Task: estimate the r2SCAN result for Ag at the Σ13 (431)[-111] symmetric tilt grain boundary in bcc Mo (one segregated atom for every 1.01 nm² of boundary) (remark: not checked against measurements).
Answer: free-surface segregation energy from a substitutional site in bulk Mo (negative if bound) (solute left where the cleavage finds it) -1.71 eV